Computed values

At the HSE06 hybrid DFT level, the barium gadolinium oxide BaGdO$_{3}$ (R-3c) shows a ΔE$_{f}$ of -2.62 eV atom⁻¹. At the r2SCAN meta-GGA level, intermetallic Fe$_{3}$Pt$_{13}$ (Amm2) shows a ΔE$_{f}$ of -0.15 eV atom⁻¹. At the HSE06 hybrid DFT level, the magnesium zinc oxide Mg$_{5}$ZnO$_{6}$ (C2/m) shows a ΔE$_{f}$ of -2.57 eV atom⁻¹. At the r2SCAN meta-GGA level, Ta24W7Bi (Fmmm) shows a ΔE$_{f}$ of -0.01 eV atom⁻¹. According to HSE06+D3, β-GaS (P63/mmc) has a ΔE$_{f}$ of -0.77 eV atom⁻¹. As measured, it has a formation enthalpy of -209.3 kJ/mol (298 K). At the r2SCAN meta-GGA level, Pb4Ti3TeO13 (R3m) shows a ΔE$_{f}$ of -2.18 eV atom⁻¹. According to r2SCAN meta-GGA, LiMoSbO$_{6}$ (Pna2$_{1}$) has a ΔE$_{f}$ of -1.80 eV atom⁻¹. At the r2SCAN meta-GGA level, Sc$_{6}$SiS$_{5}$ (C2/m) shows a ΔE$_{f}$ of -1.92 eV atom⁻¹.